Calculated properties

According to r2SCAN, the Hf-W-Re compound HfWRe (space group Imma) has a D$_{calc}$ of 17.21 g cm⁻³, an energy above the convex hull of competing phases of 9 meV atom⁻¹, an atomization energy per atom of 7.61 eV/atom and a total density of states (TDOS) at E$_{F}$ of 0.54 per eV per atom.
At the r2SCAN level, double perovskite La$_{2}$CoIrO$_{6}$ shows an elongation of the equilibrium crystal shape of 1.05, a Wulff shape flatness of 1.02, an average surface energy γ$_{avg}$ of the Wulff particle of 1.352 J/m^2, a formation energy of a 5 nm nanoparticle of -2.275 eV/atom and a sphericity Ψ of the equilibrium particle shape of 0.95.
According to the study of adsorption in HSE06 (starting from r²SCAN+rVV10's structures), the (0001) surface of Ca2Bi2Se5 (space group P-3m1) has an adsorption energy E$_{ads}$ of CO calculated with the HSE06 hybrid functional of 0.01 eV.
According to r²SCAN+rVV10, Bi$_{2}$SnTe$_{4}$ (bismuth tin telluride) (space group R$\bar{3}$m) has a D$_{calc}$ of 7.30 g cm⁻³, an energy above the convex hull of competing phases of -4 meV atom⁻¹ and an atomization energy per atom of 2.91 eV/atom. When it is measured, the density is 7.49 g/cm³ (trigonal, calculated from lattice parameters).
At the QSGW with the vertex level, Be$_{2}$GeSiAs$_{4}$ (space group I$\bar{4}$) shows a fundamental gap from vertex-corrected quasiparticle self-consistent GW of 1.62 eV and a vertex-corrected QSGW direct band gap of 2.04 eV.
According to r2SCAN, V$_{4}$Ni$_{2}$P$_{3}$ (vanadium nickel phosphide) (space group Amm2) has a K$_{0}$ of 193 GPa.
At the r2SCAN level, a (103) slab of Mg-Cu-In compound Mg$_{4}$CuIn$_{3}$ (space group P4/mmm) shows a work function of 3.9 eV.
According to r2SCAN, chalcopyrite cadmium silicon arsenide (space group I$\bar{4}$2d) has a total magnetic moment per atom of 0.0 μ_B/atom.
According to scattering in proportion to the density of states in r²SCAN with spin-orbit coupling, chalcopyrite silver gallium selenide (temperature: 300, doping: 20) has a p-type Seebeck coefficient S (10²⁰ cm⁻³, 300 K, DOS-proportional scattering) of 33 μV K⁻¹.
At the RPBE against the same mixture relaxed again level, chalcopyrite CuGaTe2 (space group I-42d) (compare: mixture) shows a RPBE formation energy with respect to the mixture of competing phases of -35 meV atom⁻¹.
According to HSE06, KTeF$_{5}$ (potassium pentafluorotellurate) (space group Pbcm) has a calculated minimum direct band gap of 7.02 eV and a calculated band gap including spin-orbit coupling of 6.79 eV.
According to r2SCAN, Ag$_{3}$PSe$_{4}$ (space group Pmn2$_{1}$) (temperature: 300, carriers: electrons, doping: 19) has a ratio of the maximum n-type power factor along the best axis to the worst-axis power factor at the same carrier concentration (AMSET, 300 K) of 1.5, a zT_max (n-type, 300 K, assumed κ$_{lat}$) of 0.18, an electron DP constant of 4.6 eV, an ε$_{∞}$ (AMSET input) of 8.2 and a static permittivity entered in the AMSET transport calculation of 11.3.
At the HSE06 level, Tl$_{3}$Al$_{13}$S$_{21}$ (thallium aluminum sulfide) (space group Cm) shows a calculated band gap of 4.1 eV.
According to r²SCAN+rVV10, the Ca-Y compound CaY$_{3}$ (space group P$\bar{6}$m2) (remark: the magnetic order is undecided) has a total magnetic moment per atom of 0.1 μ_B/atom.
According to r2SCAN, TaVGeC (space group P-3m1) has an elongation of the equilibrium crystal shape of 1.18, a Wulff shape flatness of 1, a Wulff area ratio A$_{hkl}$/A$_{total}$ for the dominant form of 38 %, an average surface energy γ$_{avg}$ of the Wulff particle of 1.996 J/m^2, a formation energy of a 5 nm nanoparticle of -0.301 eV/atom and a sphericity Ψ of the equilibrium particle shape of 0.94.
According to r2SCAN, a (010) slab of Zn$_{2}$AlO$_{2}$N (space group Imm2) has a valence band maximum below the vacuum level of 5.2 eV.
According to r2SCAN, a (001) slab of CaTm$_{2}$Se$_{4}$ (calcium thulium selenide) (space group Pnma) has a surface energy σ of 0.4 J/m^2.
According to RPBE, a (0001) slab of sudovikovite (platinum diselenide) has a RPBE adsorption energy of O of 2.45 eV, a RPBE adsorption energy of OH of 1.99 eV and a ΔE_O* − ΔE_OH* from RPBE of 0.46 eV.
At the r²SCAN+rVV10 level, the Sr-Ag-In compound Sr$_{3}$Ag$_{3}$In$_{8}$ (space group Immm) shows a D$_{calc}$ of 7.05 g cm⁻³, an energy above the convex hull of competing phases of 14 meV atom⁻¹, an atomization energy per atom of 3.03 eV/atom and a total density of states (TDOS) at E$_{F}$ of 0.28 per eV per atom.
According to r²SCAN+U+rVV10, YMoO$_{3}$ (yttrium molybdenum oxide) (space group Pnma) has a closest approach in energy of the next band to the lowest conduction band in the vicinity of the CBM of 0.36 eV, a smallest principal value of the conduction-band effective mass tensor of 0.95 m_0, an electron effective mass in the heaviest direction of 1.51 m_0, an abs(E$_{c}$↑ − E$_{c}$↓) of 0.00 eV, a splitting between the lowest and next conduction bands at the conduction band minimum of 0.47 eV and a minimum energy spacing between the highest and second-highest valence bands near the band edge of 0.00 eV.
According to PBEsol, a (110) slab of Mg-Rh-Sn compound Mg$_{3}$RhSn (space group Cmcm) has a work function of 3.5 eV.
At the r²SCAN+U level, NiAl$_{2}$O$_{4}$ (nickel aluminate) (space group Pnma) shows a total magnetic moment per atom of 0.0 μ_B/atom.
At the r²SCAN+D4 level, Bi$_{2}$Sb$_{2}$S$_{3}$ (space group R$\bar{3}$m) shows a K$_{0}$ of 32 GPa.
According to r2SCAN, NaNd(CO$_{3}$)$_{2}$ (space group Pmc2$_{1}$) has a formation energy from the elements of -2.3 eV/atom.
At the r2SCAN level, the (001) surface of Pb2MoO5 (space group C2/m) shows a surface energy σ of 0.4 J/m^2.
At the r2SCAN level, Mg$_{7}$Al$_{22}$O$_{40}$ (magnesium aluminum oxide) (space group Cm) shows a shear modulus G of 107 GPa and a Young's modulus (Y) of 274 GPa.
According to r²SCAN+rVV10, La$_{3}$SnO (lanthanum tin oxide) (space group Pm$\bar{3}$m) has a D$_{calc}$ of 7.17 g cm⁻³, an energy above the convex hull of competing phases of -13 meV atom⁻¹, an atomization energy per atom of 5.52 eV/atom and a total density of states (TDOS) at E$_{F}$ of 0.89 per eV per atom.
At the HSE06 level, layered perovskite K$_{2}$MgF$_{4}$ shows a calculated band gap of 8.9 eV.
At the PBEsol level, La$_{6}$As$_{5}$Te (space group C2/m) shows a total magnetic moment per atom of 0.0 μ_B/atom.
According to r2SCAN, the (001) surface of Y2ZrN3 (space group I4/mmm) (remark: on (001), with the saddle 0.14 eV below the gas) has a r2SCAN activation energy for NH$_{3}$ dissociation from the gas phase of 0.00 eV.
At the r2SCAN level, MnPt$_{15}$Se$_{16}$ (manganese platinum selenide) (space group Fmm2) shows a volume of 22 Å^3/atom.
At the r2SCAN level, the Ni-Ga compound Ni$_{13}$Ga$_{9}$ (space group C2/m) shows a D$_{calc}$ of 8.78 g cm⁻³, an energy above the convex hull of competing phases of -5 meV atom⁻¹, an atomization energy per atom of 4.29 eV/atom and a total density of states (TDOS) at E$_{F}$ of 0.45 per eV per atom.